{"formula": "(20-25)[1-210] symmetric tilt GB in hcp Ti", "xc": "LAK + Landauer transport", "remark": "the same calculation in r2SCAN missed its lab check", "specific resistance [fΩ m²]": 1.51, "mean electron reflection probability [%]": 49.0, "Landauer conductance per area [×10¹⁵ S/m²]": 0.3252}